Computed values

With vdW-DF2, we obtain for Mg6TlIn3Ga6 (space group C2) (remark: doubtful: it includes the strain energy of another functional's geometry) an energy of mixing from Mg3In2Ga3 and Mg3Tl2Ga3 in the Immm structure of 3.224 meV/atom.